Q: What does a mean-field microkinetic model on optB88-vdW//rev-vdW-DF2 (worse than guessing on published processes) give for thermal ALD of W on W(110) from WBr5, then Si2H6 (doses: 10 Pa for 2 s then 100 Pa for 10 s, with 5 s purges) (remark: this model missed its lab check)?
A: The ALD process window, max. temperature (50–400 °C scanned) is 400 °C.

Q: What does a mean-field microkinetic model on optB88-vdW//rev-vdW-DF2 (worse than guessing on published processes) give for Ir-on-Ir(100) thermal ALD with the Ir(C₂H₄)₂(acac) half-cycle followed by the O₃ half-cycle (doses: 10 Pa for 2 s then 100 Pa for 10 s, with 5 s purges, acac: acetylacetonate) (remark: this model missed its lab check; the precursor already loosens a ligand as it lands; the model has no sink for the precursor's carbon, so any that stays limits growth; no sign that the precursor is stable; near this end, the outcome rests on a by-product's vapour pressure, which is very unsure)?
A: The ALD process window, max. temperature (50–400 °C scanned) is 375 °C.